DFT results

* Nb5Cr4Mn (P4/mmm): r2SCAN mean imaginary dielectric constant ε₂ due to interband transitions at wavelengths of 800 to 2500 nm 18
* PdAg2Au6 (C2/m): r2SCAN mean imaginary dielectric constant ε₂ due to interband transitions at wavelengths of 800 to 2500 nm 23
* Hf4N3 (C2/m): r2SCAN mean imaginary dielectric constant ε₂ due to interband transitions at wavelengths of 800 to 2500 nm 19
* Pd9In2Sb (P4/mmm): r2SCAN mean imaginary dielectric constant ε₂ due to interband transitions at wavelengths of 800 to 2500 nm 42
* La2Ir4ZnP3 (P-4m2): r2SCAN mean imaginary dielectric constant ε₂ due to interband transitions at wavelengths of 800 to 2500 nm 21
* SnIrTe4 (C2/m): r2SCAN+rVV10 mean imaginary dielectric constant ε₂ due to interband transitions at wavelengths of 800 to 2500 nm 21
* HfMnNi6 (P4/mmm): r2SCAN mean imaginary dielectric constant ε₂ due to interband transitions at wavelengths of 800 to 2500 nm 37
* Mg3Ru2PtSn3 (P-62m): r2SCAN mean imaginary dielectric constant ε₂ due to interband transitions at wavelengths of 800 to 2500 nm 36